Calculated properties

transition-state theory with Eckart tunneling on PW6B95-D3(BJ)//ωB97X-D3(BJ) gives the gas-phase reaction SiH(CH₃)₃ + CH₃SH → Si(CH₃)₃(SCH₃) + H₂ (remark: the same calculation in ωB97M-V missed its lab check on rates) a decadic logarithm of the reaction rate constant in cm³ per molecule per second at 100 °C in the high-pressure limit of -39.1, a decadic logarithm of the reaction rate constant in cm³ per molecule per second at 200 °C in the high-pressure limit of -33.9, a decadic logarithm of the reaction rate constant in cm³ per molecule per second at 300 °C in the high-pressure limit of -30.4 and a decadic logarithm of the reaction rate constant in cm³ per molecule per second at 400 °C in the high-pressure limit of -28.0. TASK gives an O vacancy with added N near the interface of amorphous HfO2 on monolayer WS2 (1.1 Å into the amorphous HfO2 from interface 1) (remark: one site in one model; one charge is only metastable; the same calculation in HSE06 missed its lab check) an energy separation from the monolayer WS₂ VBM up to the (+1/0) transition level of 1.83 eV. PBEsol ΔSCF on r²SCAN+rVV10 geometries predicts that a Ti atom (in C7H11NTi; bonded to N and 5 C, and to 2 O of the surface) of the adsorbed product of the step O-H* + O-Ti(C5H5)(NMe2)2* → (O)2Ti(C5H5)(NMe2)* + HNMe2 (earlier: TiCp(NMe2)3 binds at O-H and loses NMe2 as HNMe2) on hydroxylated (001) surface of anatase TiO₂ with 4.7 terminal OH groups per nm² (areal coverage of 0.78 per square nanometer) (remark: its lab check passed, but had no case like this; the real surface's full reconstruction is left out; the product may have lower forms; less sure for a transition metal in a compound) has a Ti 2p3/2 binding energy shift relative to the substrate peak of -1.38 eV. r²SCAN+rVV10 predicts that O diffusion along the coincidence interface of Mo(110) with two sheets of graphene (coincidence lattice of 16:22 surface meshes, azimuthal rotation 6.2°, graphene strained by -0.1% and -2.6%) (remark: the same calculation in r2SCAN missed its lab check; an idealized interface) has a substitutional O energy relative to the most stable O site there of 0.76 eV and a ΔE(O_i) relative to the most stable O state there of 0.00 eV. HSE06 on r²SCAN geometries predicts that an O atom (bonded to 2 Ga and 1 Zn; 2.84 Å from the defect) at an O vacancy with one H 2.2 Å away (charge -1; as H on metal; the missing O was bonded to 2 Ga and 2 Zn; the metals nearest to the vacant site are Ga at 1.4 Å, Ga at 1.6 Å, Zn at 2.1 Å, Zn at 2.6 Å and Zn at 2.7 Å) in amorphous Ga-Zn oxide (Ga:Zn = 1:1) (remark: such values missed their lab check; a learned potential made the glass; metals trap two of the electrons) has a NQCC C_Q for ¹⁷O of 5.41 MHz. r²SCAN+rVV10 gives a short-circuited Cr(001)/PbTiO₃(001)/Cr(001) capacitor with a tetragonal P4mm film (16 cation planes thick, ending in TiO2 below and PbO above, bcc Cr strained to fit the film, abrupt single-domain model, polarized toward the top interface, planes counted from the interface that the polarization points away from) (remark: not checked against measurements) a DOS(EF) of cation plane 13 of 0.097 per eV per cation, a DOS(EF) of cation plane 14 of 0.013 per eV per cation, a DOS(EF) of cation plane 15 of 0.88 per eV per cation and a DOS(EF) of cation plane 16 of 0.13 per eV per cation. HSE06 on r²SCAN geometries gives an O atom (bonded to 1 Ga and 2 Zn; 3.13 Å from the defect) at an O vacancy (charge 0; the missing O was bonded to 2 Ga and 1 Zn; nearest metals Ga at 1.5 Å, Ga at 1.6 Å, Zn at 1.6 Å, Zn at 3.7 Å and Ga at 3.8 Å) in a-Ga-Zn-O (cation ratio Ga:Zn = 2:1) (remark: such values missed their lab check; a learned potential made the glass; the sign means little, as η is near 1) a NQCC C_Q for ¹⁷O of -5.30 MHz. ωB97M-V//r²SCAN+rVV10 gives the reaction Hf* + 4 F* + 4 CH3COOH(g) → Hf vacancy + Hf(CH3COO)4(g) + 4 HF(g) at a top Hf atom (originally bonded to 6 F; already out on the surface, 6.3 Å from its lattice site) on fluorinated monoclinic HfO2(-111), with 18.3 F per nm² (in a rebuilt form of the surface, 1.31 nm² cell) (remark: r2SCAN+rVV10 missed its lab check on which materials etch; the surface has many rebuilt forms, and lower ones may exist; the surface is metastable, as it has a lower form) an energy of the overall reaction per atom removed of 2.72 eV.